Calculated properties

Compound; System; Method; Remark; Result
dehydrated a-SiO2 surface carrying free OH groups (1.4 per nm²) alongside strained, exposed Si atoms; "surface Si atom (bonded to 4 O, and to F of the adsorbate; 1.5 Å below the adsorbate-free surface's top heavy atom) beside intact adsorbed HfF4, coverage 0.69 per nm²"; PBEsol ΔSCF on r2SCAN+rVV10 geometries; "its lab check passed, but had no case like this; one small patch, and a learned potential made the glass; the surface is metastable, as it has a lower form; partly dissociated, with a bond stretched by over 18%; at best metastable, as a reacted form is lower"; "core-level Si 2p3/2 binding energy (from the vacuum level of the adsorbate-free surface, calibrated to one measured line) 109.69 eV; core-level Si 2p3/2 binding-energy shift (relative to the substrate's own line) 1.12 eV"
Si(100)-(2×1) with every dimer capped by one OH and one H, the OH groups aligned on one side of the row; "Si atom (in SiH3; bonded to 3 H, and to O of the surface) of reacted Si2H6 (split into SiH3 (on Si) and H4OSi (with OH from the slab, with no bond to the surface)), coverage 0.85 per nm²"; PBEsol ΔSCF on r2SCAN+rVV10 geometries; "its lab check passed, but had no case like this; other products may be lower"; "core-level Si 2p3/2 binding energy (from the vacuum level of the adsorbate-free surface, calibrated to one measured line) 105.69 eV; core-level Si 2p3/2 binding-energy shift (relative to the substrate's own line) 1.98 eV"
clean NiSi(010) (Pnma setting, b the shortest axis); "surface Si atom (bonded to 4 Ni and Si, and to Si of the adsorbate; 0.1 Å above the adsorbate-free surface's top heavy atom) beside reacted SiH3Cl (split into SiH3 (on Ni and Si) and Cl (on Si)), coverage 0.89 per nm²"; r2SCAN ΔSCF on r2SCAN+rVV10 geometries; "its lab check passed, but had no case like this; the thin slab distorts; the surface is metastable, as it has a lower form; other products may be lower"; "core-level Si 2p3/2 binding energy (from the Fermi level, calibrated to one measured line) 99.21 eV; core-level Si 2p3/2 binding-energy shift (relative to the substrate's own line) -0.36 eV; initial-state part of the Si 2p3/2 shift (relative to the substrate's own line) -0.29 eV; final-state (screening) part of the Si 2p3/2 shift (relative to the substrate's own line) -0.07 eV"